transition-state theory on optB88-vdW//r²SCAN+rVV10 predicts that MoO2Cl2 adsorbed on bare W(110) surface (1.13 nm² cell, gas at 10 Pa) (remark: not checked against measurements; the adsorbed molecule has a nearly broken bond) has a log10 of the equilibrium fractional coverage by the intact molecule at 250 °C, ignoring reactions of 0.0.
HSE06 predicts that cerium-doped ZrO2 in the polar Pca2_1 phase, Ce on 9.38% of cation sites (stress-free, one quasi-random Zr29Ce3O64 cell, single domain, axis 1 the long one and 3 along the polarization as counted from fluorite) (remark: not checked against measurements) has a piezoelectric constant e33 of -1.50 C m⁻², a piezoelectric constant e31 of -1.95 C m⁻², a piezoelectric constant e32 of -1.76 C m⁻², a piezoelectric constant e15 of -0.29 C m⁻² and a piezoelectric constant e24 of 0.65 C m⁻².